{"formula": "K2BiScTe4", "sg": "P2/m, no. 10", "xc": "r2SCAN+rVV10", "m_e* [m_0]": 0.86}
{"formula": "ZnIn3AsTe4", "sg": "P1, no. 1", "xc": "r2SCAN+rVV10", "m_e* [m_0]": 0.11}
{"formula": "NaBaUO4", "sg": "I4mm, no. 107", "xc": "r2SCAN+U", "m_e* [m_0]": 3.00}
{"formula": "C26H36Cd2N2Se6", "sg": "P-1, no. 2", "xc": "r2SCAN+rVV10", "m_e* [m_0]": 3.50}
{"formula": "Na3NpV2S6", "sg": "C2/m", "xc": "r2SCAN", "m_e* [m_0]": 41.00}
{"formula": "anti-Ruddlesden-Popper Ba4Bi2O", "xc": "HSE06 with spin–orbit coupling", "m_e* [m_0]": 0.20}
{"formula": "K3SmSi2O7", "sg": "P63/mcm", "xc": "r2SCAN", "m_e* [m_0]": 0.59}
{"formula": "CuMg2Nb2O8", "sg": "C2/c, no. 15", "xc": "r2SCAN", "m_e* [m_0]": 3.90}
{"formula": "BaGeS2", "sg": "Pmc21, no. 26", "xc": "r2SCAN+rVV10", "m_e* [m_0]": 0.51}
{"formula": "half-Heusler VRuSb", "xc": "r2SCAN", "m_e* [m_0]": 0.59}
{"formula": "CsCoMo2O8", "sg": "C2/m, no. 12", "xc": "r2SCAN+U", "m_e* [m_0]": 2.50}
{"formula": "polar lithium osmate", "xc": "r2SCAN", "m_e* [m_0]": 0.57}
{"formula": "KY2NbO6", "sg": "C2/m, no. 12", "xc": "r2SCAN", "m_e* [m_0]": 5.30}
{"formula": "C15H17N3O", "sg": "P-1", "xc": "r2SCAN+rVV10", "m_e* [m_0]": 4.80}
{"formula": "elpasolite Na2LiAlH6", "xc": "r2SCAN", "m_e* [m_0]": 0.51}
{"formula": "SrGaF5", "sg": "I4/m", "xc": "r2SCAN", "m_e* [m_0]": 0.55}